Calculated properties

B2GP-PLYP-D3(BJ)//ωB97X-D3(BJ) predicts that dissociative electron attachment to gas-phase CH<sub>2</sub>ClBr yielding H⁻ and CHClBr (remark: not checked against measurements) has a 0 K thermochemical limit for the reaction of 3.50 eV.

CCSD(T)//ωB97X-D3(BJ) predicts that the gas-phase dissociative electron attachment e⁻ + SeMeBr → SeMe⁻ + Br (remark: not checked against measurements) has a 0 K thermochemical limit for the reaction of 0.42 eV.

ωB97M-V//ωB97X-D3(BJ) gives the dipolar dissociation (DD) channel e⁻ + XeF<sub>2</sub> → F⁻ + [XeF]⁺ + e⁻ (gas phase) (remark: not checked against measurements) a 0 K thermochemical limit for the reaction of 9.39 eV.

PBE0-D3(BJ)//ωB97X-D3(BJ) gives the dissociative attachment process e + CFI<sub>3</sub> → I + CFI<sub>2</sub>⁻ in the gas phase (remark: not checked against measurements) a 0 K thermochemical limit for the reaction of -0.62 eV.

ωB97M-V//ωB97X-D3(BJ) predicts that the NH<sub>2</sub>⁻ + NiI fragmentation channel in DEA to gaseous NiI(NH<sub>2</sub>) (remark: not checked against measurements) has a 0 K thermochemical limit for the reaction of 2.12 eV.

ωB97M-V//ωB97X-D3(BJ) gives the gas-phase dissociative electron attachment e⁻ + SiH(OEt) → SiH + OEt⁻ (remark: not checked against measurements) a 0 K thermochemical limit for the reaction of 3.10 eV.

B2GP-PLYP-D3(BJ)//ωB97X-D3(BJ) gives the dipolar dissociation (DD) channel e⁻ + CFClBrI → Cl⁻ + [CFBrI]⁺ + e⁻ (gas phase) (remark: not checked against measurements) a 0 K thermochemical limit for the reaction of 7.33 eV.

ωB97M-V//ωB97X-D3(BJ) gives the gas-phase ion-pair formation e⁻ + TaMeCl → TaCl⁺ + CH3⁻ + e⁻ (remark: not checked against measurements; a ground state's spin is unsure) a 0 K thermochemical limit for the reaction of 10.43 eV.

B2GP-PLYP-D3(BJ)//ωB97X-D3(BJ) gives the gas-phase dissociative ionization e⁻ + GeH(vinyl) → GeH⁺ + C2H3 + 2 e⁻ (remark: not checked against measurements) a 0 K thermochemical limit for the reaction of 10.93 eV.

ωB97M-V//ωB97X-D3(BJ) predicts that the gas-phase ion-pair formation e⁻ + SnHMe → SnMe⁺ + H⁻ + e⁻ (remark: not checked against measurements) has a 0 K thermochemical limit for the reaction of 8.55 eV.

ωB97M-V//ωB97X-D3(BJ) predicts that electron-impact ion-pair formation from gas-phase ZrCl<sub>4</sub>(AsH<sub>3</sub>) producing ZrCl<sub>4</sub>⁻ and AsH<sub>3</sub>⁺ (remark: not checked against measurements) has a 0 K thermochemical limit for the reaction of 8.30 eV.

CCSD(T)//ωB97X-D3(BJ) predicts that the MoO(NH<sub>2</sub>)⁺ + NH<sub>2</sub>⁻ channel in the electron-impact ion-pair dissociation of gas-phase MoO(NH<sub>2</sub>)<sub>2</sub> (remark: not checked against measurements; some of this molecule's thresholds have a large triples correction; a ground state's spin is unsure) has a 0 K thermochemical limit for the reaction of 10.67 eV.

B2GP-PLYP-D3(BJ)//ωB97X-D3(BJ) gives the gas-phase dissociative ionization e⁻ + GeH2(vinyl) → GeH(vinyl) + H⁺ + 2 e⁻ (remark: not checked against measurements) a 0 K thermochemical limit for the reaction of 15.83 eV.

CCSD(T)//ωB97X-D3(BJ) gives the dipolar dissociation (DD) channel e⁻ + HfCl<sub>2</sub> → Cl⁻ + [HfCl]⁺ + e⁻ (gas phase) (remark: not checked against measurements; spin-contaminated) a 0 K thermochemical limit for the reaction of 8.71 eV.

B2GP-PLYP-D3(BJ)//ωB97X-D3(BJ) gives the gas-phase dissociative ionization e⁻ + ZnMe2(NH3) → ZnMe2 + NH3⁺ + 2 e⁻ (remark: not checked against measurements) a 0 K thermochemical limit for the reaction of 10.30 eV.

B2GP-PLYP-D3(BJ)//ωB97X-D3(BJ) gives the reaction BrNO(g) + e⁻ → NO⁺(g) + Br(g) + 2e⁻ (remark: not checked against measurements) a 0 K thermochemical limit for the reaction of 10.39 eV.

B2GP-PLYP-D3(BJ)//ωB97X-D3(BJ) predicts that the dissociative attachment process e + ZnF<sub>2</sub> → F + ZnF⁻ in the gas phase (remark: not checked against measurements) has a 0 K thermochemical limit for the reaction of 3.18 eV.

ωB97M-V//ωB97X-D3(BJ) predicts that the dipolar dissociation (DD) channel e⁻ + MoO<sub>2</sub>Cl<sub>2</sub> → Cl⁻ + [MoO<sub>2</sub>Cl]⁺ + e⁻ (gas phase) (remark: not checked against measurements) has a 0 K thermochemical limit for the reaction of 9.95 eV.

ωB97M-V//ωB97X-D3(BJ) predicts that the gas-phase dissociative electron attachment e⁻ + AlCl(SH) → Al(SH)⁻ + Cl (remark: not checked against measurements) has a 0 K thermochemical limit for the reaction of 3.01 eV.

B2GP-PLYP-D3(BJ)//ωB97X-D3(BJ) predicts that the gas-phase ion-pair formation e⁻ + GeCl3(OEt) → GeCl2(OEt)⁺ + Cl⁻ + e⁻ (remark: not checked against measurements) has a 0 K thermochemical limit for the reaction of 8.21 eV.

CCSD(T)//ωB97X-D3(BJ) gives the gas-phase dissociative ionization e⁻ + TeMeBr → TeBr + CH3⁺ + 2 e⁻ (remark: not checked against measurements) a 0 K thermochemical limit for the reaction of 11.99 eV.

ωB97M-V//ωB97X-D3(BJ) gives the gas-phase DEA channel TiCl<sub>3</sub>(NSi<sub>2</sub>H<sub>6</sub>) + e⁻ → TiCl<sub>3</sub>⁻ + NSi<sub>2</sub>H<sub>6</sub> (remark: not checked against measurements) a 0 K thermochemical limit for the reaction of 1.38 eV.

PBE0-D3(BJ)//ωB97X-D3(BJ) predicts that the electron-impact fragmentation of C<sub>2</sub>F<sub>5</sub>COF gas into a rearranged CF<sub>2</sub>CF<sub>2</sub>CFO⁺ cation and the atomic anion F⁻ (parent molecule: pentafluoropropionyl fluoride) (remark: not checked against measurements) has a 0 K thermochemical limit for the reaction of 10.71 eV.

B2GP-PLYP-D3(BJ)//ωB97X-D3(BJ) predicts that electron-impact ion-pair formation from gas-phase SnH<sub>2</sub>(CO) producing SnH<sub>2</sub>⁻ and CO⁺ (remark: not checked against measurements) has a 0 K thermochemical limit for the reaction of 13.36 eV.